{"formula": "tetragonal Al₃Nb", "sg": "I4/mmm", "case": "stoichiometric crystal, D022 structure", "xc": "RPBE + transition-state theory with r²SCAN vibrations", "remark": "the same calculation in r2SCAN missed its lab check on diffusion in compounds; leaves out a mechanism that could be faster; a lower path may exist", "diffusion activation energy Q of Al in the c direction at 300 °C (net atomic transport, not tracer) [eV]": 2.92, "log10 of the mass-transport (non-tracer) diffusion coefficient of Al along the c axis in cm²/s at 100 °C": -40.2, "log10 of the mass-transport (non-tracer) diffusion coefficient of Al along the c axis in cm²/s at 300 °C": -26.4, "log10 of the mass-transport (non-tracer) diffusion coefficient of Al along the c axis in cm²/s at 400 °C": -22.6}
{"formula": "interstitial chlorine in amorphous indium gallium zinc oxide (In:Ga:Zn = 10:1:1)", "case": "mean over sites, Fermi level at the conduction band minimum, against ½Cl2", "xc": "HISS", "remark": "a learned potential made the glass; not checked against measurements", "defect formation energy, q = -1 [eV]": -1.12}
{"formula": "tetragonal YNi₄As₂", "sg": "P4₂/mnm", "case": "r2SCAN structure", "xc": "HSE", "⟨v_F⟩ [×10⁵ m/s]": 4.06}
{"formula": "(101) surface of α-cristobalite SiO₂ bearing 2.4 trimethylsiloxy and 2.4 OH groups per square nanometer", "case": "O atom (in C5H10O2; bonded to C, and to Si of the surface) of reacted tBuCOOH (turned into C6H13O2 (with CH3 from the slab, on Si)), coverage 0.61 per nm²", "xc": "r²SCAN on r²SCAN+rVV10 geometries", "remark": "one of several forms of this termination; other products may be lower", "net Bader charge of the oxygen atom in the ground state [e]": -1.41, "Bader atomic charge q(O) in the core-hole final state, hole charge counted [e]": -0.80, "number of electrons gained by the adsorbate on core-hole formation from Bader analysis, which overestimates the charge transfer": 0.33}
{"formula": "amorphous In-Ga-Zn oxide (In:Ga:Zn = 5:1:3)", "case": "O atom (bonded to 4 In; 2.56 Å from the defect) at an O vacancy (charge 0; the missing O was bonded to 2 In and 2 Zn; nearest metals In at 1.4 Å, Zn at 1.8 Å, Zn at 2.6 Å, In at 2.6 Å and Zn at 3.1 Å)", "xc": "LAK on r²SCAN geometries", "remark": "such values missed their lab check; a learned potential made the glass", "¹⁷O quadrupole coupling C_Q (eQV_zz/h) [MHz]": 4.42}
{"formula": "an isolated pair of neutral V and Pt atoms", "case": "lowest electronic state found, head-on collision, by centre-of-mass energy", "xc": "scalar-relativistic MP2", "remark": "not checked against measurements; lacks spin-orbit coupling, which matters here; far from CCSD(T), as second order isn't enough", "minimum approach distance at an energy of 1 eV [angstrom]": 1.587, "minimum approach distance at an energy of 3 eV [angstrom]": 1.541, "minimum approach distance at an energy of 10 eV [angstrom]": 1.437}
{"formula": "layered hexagonal ZnO alloyed with Cd (33.3% of the cation sublattice), flat layers imposed", "case": "stress-free, one quasi-random Zn32Cd16O48 cell", "xc": "HSE06 on r²SCAN+rVV10 geometries", "remark": "not checked against measurements", "energy above the wurtzite phase [meV per formula unit]": 113.9}
{"formula": "amorphous In-Ga-Zn oxide (In:Ga:Zn = 2:1:1)", "case": "Ga atom (bonded to 4 O at 1.80 to 1.96 Å), defect-free, quenched sample 2", "xc": "LAK on r²SCAN geometries", "remark": "such values missed their lab check; a learned potential made the glass", "quadrupole interaction constant C_Q of the ⁷¹Ga nucleus [MHz]": 21.4}
{"formula": "amorphous 5:1:6 indium-gallium-zinc oxide", "case": "O atom (bonded to 2 In and 2 Zn at 2.01 to 2.12 Å), defect-free, quenched sample 4", "xc": "r²SCAN with semicore states", "remark": "such values missed their lab check; a learned potential made the glass; the sign means little, as η is near 1", "¹⁷O quadrupole coupling C_Q (eQV_zz/h) [MHz]": 1.18}
{"formula": "P→Al substitution (P in place of Al) at the Σ3 (111)[11̄0] symmetric tilt GB in CsCl-structure IrAl", "case": "most stable site, one solute atom per 0.62 nm²", "xc": "r²SCAN", "r_min(P–Ir) measured from the solute [angstrom]": 2.24, "r_min(P–Al) measured from the solute [angstrom]": 2.98, "atoms-in-molecules (AIM) charge of the P solute atom [e]": 0.21, "Voronoi atomic volume of segregated P [Å³]": 14.9}
{"formula": "H-decorated O vacancy near the interface of amorphous Al₂O₃ on amorphous InGa₃Zn₂O₈", "case": "0.4 Å into the amorphous Al2O3 from interface 2", "xc": "HISS", "remark": "one site in one model; includes a wider rearrangement of the stack; a lower structure may be missing; the passivant doesn't stay bonded at the defect; not checked against measurements", "binding energy with respect to atomic H (positive = exothermic binding) at E_F = E_V of amorphous InGa₃Zn₂O₈ [eV]": 5.84, "H binding energy with E_F at midgap of a-InGa₃Zn₂O₈ (free-atom reference, positive = bound) [eV]": 3.94}
{"formula": "Cl/Si(100)-(2×1) (1 ML, one Cl per dimer atom)", "case": "surface Si atom (bonded to 3 Si, and to C of the adsorbate; 1.9 Å below the adsorbate-free surface's top heavy atom) beside reacted InMe3 (split into C2H6ClIn (with Cl from the slab, with no bond to the surface) and CH3 (on Si)), coverage 0.85 per nm²", "xc": "r²SCAN on r²SCAN+rVV10 geometries", "remark": "other products may be lower", "net Bader charge of the silicon atom in the ground state [e]": 0.93, "Bader atomic charge q(Si) in the core-hole final state, hole charge counted [e]": -0.65}
{"formula": "TiSi2", "sg": "Fddd", "case": "with a the shortest axis and c the longest", "xc": "RPBE on rescaled r²SCAN geometries", "remark": "not checked against measurements", "bulk ballistic conductance per unit area along [11̄0] at 300 K [×10¹⁵ S/m²]": 0.613}
{"formula": "B2 RuAl", "sg": "Pm-3m", "case": "Zr on Al's site", "xc": "GGA-PBEsol", "remark": "not checked against measurements", "elastic dipole P, with P_ij = P δ_ij (positive for expansion of the host) [eV]": 10.8}
{"formula": "reaction AlH(CH3)2* → AlH(CH3)* + CH3* on Al-terminated θ-CuAl2(001) precovered with 15.7 Al per nm²", "case": "1.46 nm² cell", "xc": "harmonic transition-state theory on optB88-vdW//rev-vdW-DF2", "remark": "the same calculation in rev-vdW-DF2 missed its lab check on clean surfaces' barriers", "200 °C forward rate constant, log10(k/s⁻¹)": 7.6, "300 °C forward rate constant, log10(k/s⁻¹)": 8.3, "400 °C forward rate constant, log10(k/s⁻¹)": 8.9, "base-10 logarithm of the per-site reverse rate constant in s⁻¹ at 300 °C and unit coverages": 7.1, "reactive sticking coefficient at 300 °C (log10)": 0.0}
{"formula": "surface reaction RhO(CH₂CHCHCH₂)_ads → RhO_ads + CH₂CHCHCH₂_ads over Rh(111)", "xc": "rev-vdW-DF2", "remark": "this method missed its lab check; close to its periodic image, so may depend on the cell's size", "reaction barrier measured from the adsorbed reactant [eV]": 0.53}
{"formula": "a-InGaZnO₄ (cooling rate 3 K/ps)", "case": "Zn atom (bonded to 4 O; 2.54 Å from the defect) at interstitial H (charge +1; as a hydroxyl; nearest metals Zn at 2.5 Å, In at 2.6 Å, Ga at 2.9 Å, Zn at 2.9 Å and Zn at 3.1 Å)", "xc": "r²SCAN", "remark": "not checked against measurements; a learned potential made the glass; includes a lasting rearrangement of the glass; without the cell's charged background, about 0.2 eV higher per unit of positive charge; with the core hole its sign may differ", "Zn 1s binding energy shift without final-state effects, relative to the Zn average in the defect-free film [eV]": 0.27, "change in the atom's initial-state Zn 1s binding energy on introducing the defect [eV]": -0.09}
{"formula": "an isolated pair of neutral H and Pt atoms", "case": "lowest electronic state found, relative to the separate atoms", "xc": "scalar-relativistic Hartree-Fock", "remark": "not checked against measurements; lacks spin-orbit coupling, which matters here", "interaction energy at a separation of 1 Å [eV]": 5.882, "interaction energy at a separation of 1.1 Å [eV]": 2.224, "interaction energy at a separation of 1.2 Å [eV]": 0.079, "interaction energy at a separation of 1.3 Å [eV]": -1.125}
{"formula": "tetragonal WSi₂", "sg": "I4/mmm", "case": "neutral silicon-site vacancy (V_Si), removed Si referred to the pure element", "xc": "r²SCAN+rVV10 on rescaled r²SCAN geometries", "remark": "not checked against measurements; vacancy energies converge slowly with the cell's size in this crystal", "defect formation energy [eV]": 2.06}
{"formula": "Si₃N₄-capped bcc Mo(100), thin cap generated by melt-quench", "case": "layer of 48 atoms per nm², mean of 2 samples, 159 Å² surface cell", "xc": "LAK + Boltzmann transport", "remark": "the same calculation in r2SCAN missed its lab check; a learned potential made the layer; the bare face reconstructs in this cell", "degree of diffuse electron scattering, 1 - p (0 when purely specular)": 0.769, "(ρ − ρ_bulk)·d per surface of a thick film [μΩ cm nm]": 10.34}
{"formula": "amorphous Al₂O₃ surface at a coverage of 7.2 OH per nm²", "case": "Ga atom (bonded to 3 C, and to O of the surface) of intact adsorbed GaEt3, coverage 0.90 per nm²", "xc": "HSE06 ΔSCF on r²SCAN+rVV10 geometries", "remark": "not checked against measurements; one small patch, and a learned potential made the glass; the surface is metastable, as it has a lower form", "core-level Ga 2p3/2 binding-energy shift (relative to Ga bonded to 3 C in gaseous GaEt3) [eV]": -1.77}
{"formula": "Ce-doped polar orthorhombic ZrO₂ (Pca2₁) with Ce on 6.25% of cation sites", "case": "(001) film at -2% biaxial strain, one quasi-random Zr30Ce2O64 cell, uniform polarization reversal with oxygen crossing the cation planes, through Pbcm", "xc": "r²SCAN+rVV10", "remark": "not checked against measurements", "transition-state energy for polarization switching, relative to the initial polar state [meV per formula unit]": 112.3, "energy difference between the reversed and initial states at fixed dopant positions [meV per formula unit]": -0.1, "spontaneous polarisation along c, taken as half the switched charge [μC/cm2]": 66.8}
{"formula": "antipolar orthorhombic (Pbca) Hf₀.₅Zr₀.₅O₂ doped with 6.25 cat.% Si", "case": "clamped to the polar phase's (001) plane at +3% biaxial strain, in its own lowest orientation, one quasi-random Hf15Zr15Si2O64 cell", "xc": "r²SCAN+rVV10", "effective coordination number of silicon": 3.9, "average first-shell bond length of Si [angstrom]": 1.676, "effective coordination number of hafnium": 6.6, "average first-shell bond length of Hf [angstrom]": 2.151, "effective coordination number of zirconium": 6.6, "average first-shell bond length of Zr [angstrom]": 2.161}
{"formula": "CH₃CNHCH₂* → CH₃CNCH₂* + H* step on the Ni-terminated δ-Ni₂Si(100) slab (axes b < a < c)", "xc": "rev-vdW-DF2", "remark": "this method missed its lab check", "reaction barrier measured from the adsorbed reactant [eV]": 1.31}
{"formula": "the gas-phase dissociative ionization e⁻ + Cr(OH)2 → Cr(OH) + OH⁺ + 2 e⁻", "xc": "B2GP-PLYP-D3(BJ)//ωB97X-D3(BJ)", "remark": "not checked against measurements", "thermochemical threshold E_th(0 K) [eV]": 17.11}
{"formula": "aqueous complexation of [Hf(OH)₂(H₂O)₆]²⁺ by NH₂OH yielding [Hf(NH₂O)(OH)(H₂O)₅]²⁺ + 2 H₂O", "case": "ligand, in any protonation state: hydroxylamine", "xc": "ωB97M-V/SMD//B3LYP-D4 with 12 explicit outer waters", "remark": "not checked against measurements, and ωB97M-V/SMD's mean absolute error on binding constants is 1.8 log units", "log K at 25 °C": 4.4, "standard Gibbs free energy change for the reaction at 25 °C [kJ/mol]": -24.9}
{"formula": "reaction CH₃C(C)O* + O* → CH₂C(C)O* + OH* on the Mo(110) surface", "xc": "optB88-vdW//rev-vdW-DF2", "remark": "the same calculation in rev-vdW-DF2 missed its lab check", "reaction barrier referenced to the separately adsorbed reactants [eV]": 1.52}
{"formula": "SiH₄ adsorption complex on OH-covered amorphous HfO₂, with 6.7 OH groups/nm²", "case": "coverage 0.84 per nm², intact", "xc": "r²SCAN+rVV10", "remark": "one small patch, and a learned potential made the glass", "shortest adsorbate–surface H–Hf distance [angstrom]": 2.63, "largest-magnitude change in Si-H bond length on adsorption (signed) [angstrom]": 0.009}
{"formula": "the gas-phase reaction AlH2(CH3) → AlH(CH2) + H2", "xc": "PBE0-D3(BJ)", "absolute value of the TS imaginary frequency [cm⁻¹]": 861, "length of the breaking C-H bond in the transition state [angstrom]": 1.763, "length of the breaking Al-H bond in the transition state [angstrom]": 1.786, "forming H–H bond length in the transition state [angstrom]": 0.933}
{"formula": "amorphous In-Ga-Zn oxide (In:Ga:Zn = 3:1:1)", "case": "H atom (neighbours Zn at 1.72 Å (which has 4 O), In at 1.89 Å (4 O); nearest O at 2.49 and 2.52 Å) at interstitial H (charge 0; as H on metal; nearest metals Zn at 1.7 Å, In at 1.9 Å, In at 3.4 Å, In at 3.5 Å and Zn at 3.6 Å)", "xc": "LAK on r²SCAN geometries", "remark": "a learned potential made the glass; the structure isn't a minimum in HSE06; this form is never the stable one in HSE06", "isotropic hyperfine coupling a_iso(¹H) [MHz]": 360, "A_min(¹H) (hyperfine principal value of smallest magnitude) [MHz]": 357, "¹H HFCC (intermediate-magnitude principal component) [MHz]": 359, "largest-magnitude principal value of the ¹H hyperfine tensor [MHz]": 364}
{"formula": "gas-phase dissociative electron attachment e⁻ + GeMe3(SiCl3) → GeMe3⁻ + SiCl3", "xc": "B2GP-PLYP-D3(BJ)//ωB97X-D3(BJ)", "remark": "not checked against measurements", "thermochemical threshold E_th(0 K) [eV]": 2.24}
{"formula": "SiF₃CH₃(ads) → SiF₂CH₃(ads) + F(ads) on Si-terminated CoSi₂(111)", "xc": "harmonic transition-state theory on r²SCAN+rVV10//rev-vdW-DF2", "remark": "the same calculation in rev-vdW-DF2 missed its lab check on barriers", "200 °C forward rate constant, log10(k/s⁻¹)": 0.3, "300 °C forward rate constant, log10(k/s⁻¹)": 2.4, "400 °C forward rate constant, log10(k/s⁻¹)": 3.8, "base-10 logarithm of the per-site reverse rate constant in s⁻¹ at 300 °C and unit coverages": 0.4, "reactive sticking coefficient at 300 °C (log10)": -10.7}